ZrTiAg (space group I4mm), (100) surface, 9.3 Å film | DFT-PBEsol | DOS within ~0.2 eV of EF: 1.211 states/eV per atom
Ti3Fe2Al (space group P4/mmm), (101) surface, 5.6 Å film | DFT-PBEsol | γ_surf: 2.48 J/m2